DFT results

Calculations on gaseous W(CO)5(PH3)⁻ (doublet, anion of: pentacarbonyl(phosphine)tungsten) with ωB97X-D3(BJ) (remark: the ion is at best metastable) yield a zero-point energy of 1.777 eV.
Calculations on the reaction Ge2H6 → GeH3* + GeH3* (opening one of the surface's Si-Ge bonds) on Si0.5Ge0.5(100)-(2×1), with one H on each dimer atom (1.22 nm² cell, gas at 10 Pa) with transition-state theory on rev-vdW-DF2//r²SCAN+rVV10 (remark: this method missed its lab check on sticking probabilities; a lower path may exist; one random arrangement of the alloy; the product can fall back, so it assumes a further step that takes 1 s; with estimated vibrations) yield a log10 of the net rate per site in s⁻¹ at 150 °C, for this reaction in the absence of competing ones of -26.4, a log10 of the net rate per site in s⁻¹ at 250 °C, for this reaction in the absence of competing ones of -23.8, a log10 of the net rate per site in s⁻¹ at 350 °C, for this reaction in the absence of competing ones of -22.0 and a log10 of the net rate per site in s⁻¹ at 450 °C, for this reaction in the absence of competing ones of -20.7.